1. single Ag atom on freestanding pristine monolayer 1H-WS2, adsorption site, 81-atom periodic sheet: HSE06+rVV10 on r2SCAN+rVV10 geometries E_HOMO vs. vacuum level on the side with the atom -4.41 eV, LUMO energy relative to the vacuum level on the atom's side -3.73 eV
2. polar orthorhombic (Pca21) ZrO2 with Al on 12.5% of the cation sites and F on 6.25% of the anion sites, stress-free, one quasi-random Zr28Al4O60F4 cell: LDA (remark: not checked against measurements; the polar phase is strongly distorted; a more distorted form of the stress-free polar phase is lower) cell parameter a 5.229 Å, unit-cell edge b 4.967 Å, c lattice parameter 5.019 Å
3. a-In–Ga–Zn–O with cation ratio In:Ga:Zn = 1:3:2, Zn atom (neighbours O at 2.02, 2.02, 2.08, 2.13 and 2.37 Å; nearest metal Ga at 2.81 Å), melt-quench model no. 5, without defects: HSE06 ΔSCF on r2SCAN geometries (remark: not checked against measurements; a learned potential made the glass) Zn 2p binding energy relative to the average for zinc in the defect-free film 0.36 eV
4. gaseous BeF2⁻, doublet, anion of: beryllium difluoride: ωB97X-D3(BJ) (remark: the ion is at best metastable) center–ligand internuclear distance R(Be–F) 1.441 Å, bond angle ∠(F–Be–F) 132 °
5. short-circuited W(110)/Pca2_1-Hf0.5Zr0.5O2(001)/W(110) heterostructure, single-domain ordered-alloy slab with 8 cation planes, bcc tungsten strained to fit it, atomically abrupt interfaces, polarization measured from the cubic fluorite structure: TASK on r2SCAN+rVV10 geometries (remark: the same calculation in HSE06 missed its lab check) electron barrier height for polarization directed away from the interface 1.96 eV, n-type SBH (polarization into the interface) 2.27 eV, hole SBH at the interface on the tail side of the polarization vector 3.39 eV, depth of the valence-band maximum below the electrode Fermi level (P toward the interface) 3.08 eV
6. a-InGaZnO4 at a low density of 5.24 g/cm³, Ga atom (bonded to 5 O at 1.84 to 2.13 Å), melt-quench model no. 5, without defects: LAK on r2SCAN geometries (remark: such values missed their lab check; a learned potential made the glass) ⁷¹Ga C_Q 11.9 MHz
7. one Pt atom on free-standing graphene with a single C vacancy, at 4% biaxial tension: rev-vdW-DF2 on r2SCAN+rVV10 geometries (remark: not checked against measurements; leaving the opening costs more) out-of-plane migration barrier through the layer from the landing site 1.58 eV
8. gaseous H3PO4, name: phosphoric acid: binary-encounter-Bethe (BEB) theory on Hartree-Fock orbitals with an ωB97M-V threshold (remark: not checked against measurements) electron-impact TICS at 100 eV 8.72 Å², electron-impact TICS at 200 eV 7.60 Å², electron-impact TICS at 500 eV 4.79 Å², electron-impact TICS at 1000 eV 2.99 Å²
9. zinc-blende SiGe in F-43m, B on Ge's site next to a vacancy of Si, an ordered alloy, net spin 0 μB at charge +1 and 1 μB at charge 0: r²SCAN (remark: the carrier changes its orbital on the way; one charge would lose its carrier to a band; such barriers missed their lab check, and real ones can be far lower) non-radiative electron-capture barrier by Marcus theory, starting from charge state +1 1.96 eV, classical barrier for hole capture at charge state 0 (configuration-coordinate diagram) 0.03 eV, Eb (Marcus), hole capture, q = 0 0.03 eV
10. Ru in P63/mmc, nitrogen interstitial at the I1 intrinsic stacking fault on the (0001) plane: PBEsol on r2SCAN geometries (remark: not checked against measurements) E_seg at the most favorable fault site, negative for attraction to the fault -0.905 eV
11. Mn segregated to the Σ11 (113)[1-10] symmetric tilt GB in face-centred cubic Cu, substitutional (Cu replaced), solute loading 1.18 atoms per nm²: PBEsol + Landauer transport (remark: the same calculation in r2SCAN missed its lab check on pure metals' clean boundaries; what a magnetic solute adds depends strongly on the functional; may not be converged) spin-up areal resistance 0.140 fΩ m², RA of the spin-down channel alone 0.341 fΩ m²
12. bare (001)-oriented monoclinic WO3 surface, ordered monolayer of the thiol C12H10S (R-SH → RS* + H*, R = biphenyl-4-yl, H* on a surface anion): r2SCAN+rVV10 on rev-vdW-DF2 geometries (remark: this kind of calculation missed its lab check; at one density or more, protons moved, so the layer isn't quite the equation's product) packing density with the lower energy per molecule (1.84 vs. 3.69) 3.69 molecules/nm²
13. H_i at the Σ5 (210)[001] STGB in NiAl (CsCl type), segregant areal density 5.45 nm^-2: r²SCAN nearest-neighbour H–Ni spacing (minimum) 1.60 Å, hydrogen solute charge by Bader partitioning -0.30 e, Δδn (normal expansion, relative to clean GB) 0.10 Å
14. H2O on bare low-quartz SiO2(0001) with siloxane bridges, molecularly adsorbed at 0.70 per nm²: rev-vdW-DF2//r2SCAN+rVV10 (remark: not checked against measurements) E_slab+ads − E_slab − E_ads,free -0.17 eV
15. WF6···Si(NH2)4 reactant complex leading to W(NHSi(NH2)3)F5 and HF in the gas phase, singlet; second reactant: a molecular model of an amino group; surface modeled: silicon nitride: r2SCAN-D4//ωB97X-D3(BJ) (remark: not checked against measurements) enthalpy relative to the separated reactants at 298 K -51.0 kJ mol⁻¹
16. isolated neutral Al–Ga atom pair, lowest-lying state found, measured from the free-atom dissociation limit: scalar-relativistic r2SCAN (remark: not checked against measurements) interatomic potential at 1.8 Å 1.244 eV, interatomic potential at 2 Å -0.635 eV, interatomic potential at 2.2 Å -1.415 eV
17. gaseous Ge(GeH3)Cl3, name: trichloro(germyl)germane: ωB97M-V//ωB97X-D3(BJ) Cl(3p) character of the hole left by vertical ionisation 53 %, Ge(4p) character of the hole left by vertical ionisation 32 %, H(1s) character of the hole left by vertical ionisation 7 %, Ge(4s) character of the hole left by vertical ionisation 4 %, vacated-MO fraction outside the free atoms' occupied AO shells (vertical ionization) 4 %, root-mean-square orbital radius r_rms of the electron removed by vertical ionization 2.3 Å
18. an adlayer of BH on Mo(321), 1.11 nm² cell: rev-vdW-DF2 WF at 23.4 per nm² 4.85 eV, mean net charge per adsorbate from Bader analysis, coverage 23.4 per nm² -0.26 e
19. PH3 on clean TiN(100), molecularly adsorbed at 0.86 per nm²: RPBE (remark: the program warned about an electronic state) shortest bond from adsorbate P to surface Ti 2.75 Å
20. Y-doped polar orthorhombic HfO2 (Pca2₁) with Y on 6.25% of cation sites and charge-compensating vacancies on 1.56% of O sites, (001) film, +3% epitaxial strain, one Hf30Y2O63 SQS supercell: r2SCAN+rVV10 (remark: not checked against measurements) average clamped static dielectric constant 25.3, out-of-plane static dielectric constant at fixed strain 26.5, mean electronic dielectric constant 4.64, static dielectric tensor component ε11 at fixed strain, with 1 along the long axis a 20.3, static dielectric tensor component ε22 at constant strain 29.1, static dielectric constant parallel to the polarization axis c at constant strain 26.5
21. the gas-phase reaction SiH2Br2 + H2O → SiHBr2(OH) + H2: transition-state theory on CCSD(T)//PBE0-D3(BJ) (remark: not checked against measurements; the barrier from the reactants' complex may be much higher) common logarithm of the pseudo-unimolecular rate constant in s⁻¹ at 200 °C with the co-reactant at 100 Pa -13.3, common logarithm of the pseudo-unimolecular rate constant in s⁻¹ at 300 °C with the co-reactant at 100 Pa -10.5, common logarithm of the pseudo-unimolecular rate constant in s⁻¹ at 400 °C with the co-reactant at 100 Pa -8.5
22. S substituting for Si at the coincidence interface of Si-terminated CoSi2(111) with two sheets of graphene, 1 solute per 1.10 nm², 3:7 surface-cell coincidence, twist 10.9°, graphene strain 0.1% and 0.1%: r2SCAN+rVV10 (remark: the same calculation in r2SCAN missed its lab check; an idealized interface, with no sites tried inside the graphene) change in Griffith work of interfacial separation per solute atom (Rice-Wang, negative if embrittling), solute on the CoSi2 fracture surface 0.00 eV, ΔW_sep (solute on the CoSi2 fracture surface) 0.00 J/m2
23. Ir, point defect Re_Ir: GGA-PBEsol (remark: this method missed its lab check) diagonal component of the isotropic elastic dipole tensor, P11 = P22 = P33 (positive for lattice expansion) 0.8 eV
24. VSi2 in P6222, H diffusing interstitially: RPBE on rescaled r2SCAN geometries (remark: not checked against measurements) classical energy barrier to three-dimensional migration (no ZPE) 0.49 eV, energy barrier to diffusion in 3D with zero-point vibrational energy from r2SCAN 0.48 eV
25. hydroxylated (-111) surface of monoclinic HfO2 with 2.3 terminal and 2.3 bridging OH groups per nm², Si atom (in Cl5Si2; bonded to 3 Cl and Si) of the adsorbed product of the step O-H* + Si2Cl6 → O-Si(SiCl3)Cl2* + HCl (SiCl3 = trichlorosilyl), adsorbed at an areal density of 0.76/nm²: r2SCAN on r2SCAN+rVV10 geometries (remark: the product may have lower forms) Bader effective charge of silicon in the ground state 1.95 e, Si Bader charge (core-hole state, incl. hole charge) 1.37 e, gain in QTAIM electron population of the adsorbate due to the core hole (exaggerates the charge transfer) 0.16
26. BCl3 adsorbed on fluorinated rutile SnO2(110), with 4.7 terminal F and 4.7 bridging F per nm², coverage 0.78 per nm², reacted: split into BFCl2 (with F from the surface, unbound) and Cl (on Sn), 1 B-Cl bond opened: ωB97M-V//r2SCAN+rVV10 (remark: not checked against measurements; depends on the slab's thickness; other products may be lower) energy change on reactive adsorption of the gas-phase molecule (negative if exothermic) -1.32 eV
27. an isolated pair of neutral Zr and Au atoms, lowest electronic state found, relative to the separate atoms: scalar-relativistic Hartree-Fock (remark: not checked against measurements) interatomic potential at 0.35 Å 10643.8 eV, interatomic potential at 0.4 Å 7326.1 eV, interatomic potential at 0.45 Å 5125.4 eV, interatomic potential at 0.5 Å 3636.5 eV, interatomic potential at 0.6 Å 1973.6 eV, interatomic potential at 0.7 Å 1150.6 eV
28. the aqueous half-reaction [MoO2F3(OH)]²⁻ + e⁻ ⇌ [MoO2F3(OH)]³⁻: LC-ωPBE-D3(BJ)/SMD//B3LYP-D4 with no outer waters and a literature proton hydration energy (remark: the same calculation in ωB97M-V/SMD missed its lab check; the method's mean absolute error on like measurements is 0.44 V) standard potential E° vs. SHE -1.20 V
29. Si–Ge bond cleavage in Si(GeH3)2F-GeH3 (a cluster model of SiGe) by OH⁻ in aqueous solution, 3 extra explicit H2O, [etchant] = 1 M, associative pathway: ωB97M-V/C-PCM//B3LYP-D4 (remark: this method missed its lab check; the change with temperature is unreliable; ωB97M-V's barriers for Ge and SiGe are far above those from measured etch rates) log₁₀(k_TST/s⁻¹) per bond (80 °C, [etchant] = 1 M) 7.1
30. gadolinium and germanium co-doped monoclinic Hf0.5Zr0.5O2 (P21/c) on 12.5% and 6.25% of cation sites respectively, with 3.12% of O sites vacant for charge compensation, stress-free, Hf13Zr13Gd4Ge2O62 SQS supercell, one configuration: HSE (remark: not checked against measurements; the cell is held, and may deform if free) mean electronic dielectric constant 4.25
31. 4H-SiC, point defect O_i, 4H structure, charge state -2, electron-phonon scattering not included, defect density 1e20 cm^-3: HSE06 (partly with r2SCAN force constants) + T-matrix and Boltzmann transport (remark: the same calculation in r2SCAN missed its lab check on dopants that give free carriers; the defect's scattering is probably a little low) in-plane (⊥ c) lattice thermal conductivity at room temperature 300 W/mK, κph(300 K) along c 260 W/mK
32. MeOH adsorbed on GaN(0001), with NH2 on three in four of the top Ga atoms and NH3 on the rest, molecularly adsorbed at 0.95 per nm²: r2SCAN+rVV10 (remark: the slab has an unscreened polarization field) net atoms-in-molecules (Bader) charge on the adsorbate -0.05 e, adsorption-induced vacuum level shift 0.17 eV